The (110) surface of SmAcBe2O5 (C2) was studied in r2SCAN meta-GGA, where its surface energy equals 1.28 J/m^2.
Within r2SCAN+rVV10, a (201)-oriented surface of CS2 (Cmce) is found to have a surface energy of 0.11 J/m^2.
The (211) surface of Hf2TcB2 (P4/mbm) was studied in r2SCAN meta-GGA, where its surface energy equals 3.10 J/m^2.
A (031)-oriented surface of tantalum oxide Ta6O (Fddd) was studied in r2SCAN meta-GGA, where its surface energy equals 2.25 J/m^2.